Computed values

Ba8InIrPt2 (#10) / DFT-r2SCAN / field gradient Vzz (Ir): -4.56 ×10²¹ V/m² / field gradient's asymmetry (Ir): 0.87 / quadrupole coupling size (Ir): 90.0 MHz / highest NQR line (Ir): 50.3 MHz / field gradient Vzz (Pt): -6.94 ×10²¹ V/m² / field gradient's asymmetry (Pt): 0.56
AuBa2Pt2 (#15) / DFT-r2SCAN / field gradient Vzz (Au): -31.2 ×10²¹ V/m² / field gradient's asymmetry (Au): 0.06 / quadrupole coupling size (Au): 413 MHz / highest NQR line (Au): 206 MHz
Hg2Na2O6Os (#12) / DFT-r2SCAN / field gradient Vzz (Hg): -72.0 ×10²¹ V/m² / field gradient's asymmetry (Hg): 0.02
IrTa2V (#131) / DFT-r2SCAN / field gradient Vzz (Ir): 8.13 ×10²¹ V/m² / field gradient's asymmetry (Ir): 0.31 / quadrupole coupling size (Ir): 160 MHz / highest NQR line (Ir): 81.5 MHz
Au2Cu2Ti (#12) / DFT-r2SCAN / field gradient Vzz (Au): -8.26 ×10²¹ V/m² / field gradient's asymmetry (Au): 0.70 / quadrupole coupling size (Au): 109 MHz / highest NQR line (Au): 58.9 MHz
AuBaInSr (#38) / DFT-r2SCAN / field gradient Vzz (Au): 33.6 ×10²¹ V/m² / field gradient's asymmetry (Au): 0.78 / quadrupole coupling size (Au): 445 MHz / highest NQR line (Au): 244 MHz
IrMg2Zn3 (#166) / DFT-r2SCAN / field gradient Vzz (Ir): -7.31 ×10²¹ V/m² / field gradient's asymmetry (Ir): 0.00
Cs5Au2 (C2/c) / DFT-r2SCAN / field gradient Vzz (Au): 1.71 ×10²¹ V/m² / field gradient's asymmetry (Au): 0.80 / quadrupole coupling size (Au): 22.6 MHz / highest NQR line (Au): 12.4 MHz
B4FeIr2Rh2Y2 (#69) / DFT-r2SCAN / field gradient Vzz (Ir): 25.7 ×10²¹ V/m² / field gradient's asymmetry (Ir): 0.71 / quadrupole coupling size (Ir): 507 MHz / highest NQR line (Ir): 274 MHz
Au2InPd9 (#123) / DFT-r2SCAN / field gradient Vzz (Au): 0.01 ×10²¹ V/m²
AuCa6Pt5 (#71) / DFT-r2SCAN / field gradient Vzz (Au): 2.58 ×10²¹ V/m² / field gradient's asymmetry (Au): 0.11 / quadrupole coupling size (Au): 34.1 MHz / highest NQR line (Au): 17.1 MHz
AgAuTa (#129) / DFT-r2SCAN / field gradient Vzz (Ta): -0.71 ×10²¹ V/m² / quadrupole coupling size (Ta): 54.4 MHz / highest NQR line (Ta): 11.7 MHz
AuLa3Zn3 (#44) / DFT-r2SCAN / field gradient Vzz (Au): 43.1 ×10²¹ V/m² / field gradient's asymmetry (Au): 0.19 / quadrupole coupling size (Au): 569 MHz / highest NQR line (Au): 286 MHz
Zr2IrSi (P21/m) / DFT-r2SCAN / field gradient Vzz (Ir): 13.9 ×10²¹ V/m² / field gradient's asymmetry (Ir): 0.32 / quadrupole coupling size (Ir): 275 MHz / highest NQR line (Ir): 140 MHz
Au2Ca3Pd7 (#166) / DFT-r2SCAN / field gradient Vzz (Au): -23.1 ×10²¹ V/m² / field gradient's asymmetry (Au): 0.00 / quadrupole coupling size (Au): 306 MHz / highest NQR line (Au): 153 MHz
Na3Li3HgBr8 (R-3m) / r2SCAN+rVV10 / field gradient Vzz (Hg): 2.17 ×10²¹ V/m² / field gradient's asymmetry (Hg): 0.00 / quadrupole coupling size (Hg): 20.3 MHz / highest NQR line (Hg): 10.2 MHz
AuIn3Pt2Sc3 (#189) / DFT-r2SCAN / field gradient Vzz (Au): 23.0 ×10²¹ V/m² / field gradient's asymmetry (Au): 0.00 / quadrupole coupling size (Au): 304 MHz / highest NQR line (Au): 152 MHz
Ir2Ni2Rh (#164) / DFT-r2SCAN / field gradient Vzz (Ir): 5.52 ×10²¹ V/m² / field gradient's asymmetry (Ir): 0.00 / quadrupole coupling size (Ir): 109 MHz / highest NQR line (Ir): 54.4 MHz
Ga2Gd3HgMg3 (#189) / DFT-r2SCAN / field gradient Vzz (Hg): -2.95 ×10²¹ V/m² / field gradient's asymmetry (Hg): 0.65 / quadrupole coupling size (Hg): 27.6 MHz / highest NQR line (Hg): 14.7 MHz
La3NiPt (#11) / DFT-r2SCAN / field gradient Vzz (Pt): -21.0 ×10²¹ V/m² / field gradient's asymmetry (Pt): 0.15
Ga8MgPt6 (#148) / DFT-r2SCAN / field gradient Vzz (Pt): -7.74 ×10²¹ V/m² / field gradient's asymmetry (Pt): 0.12
Mg4IrIn3 (P4/mmm) / DFT-r2SCAN / field gradient Vzz (Ir): 21.3 ×10²¹ V/m² / field gradient's asymmetry (Ir): 0.00 / quadrupole coupling size (Ir): 419 MHz / highest NQR line (Ir): 210 MHz
AuCu2GeS4 (#121) / DFT-r2SCAN / field gradient Vzz (Au): 8.14 ×10²¹ V/m² / field gradient's asymmetry (Au): 0.00
Ga4IrLa2Rh3 (#115) / DFT-r2SCAN / field gradient Vzz (Ir): 9.12 ×10²¹ V/m² / field gradient's asymmetry (Ir): 0.00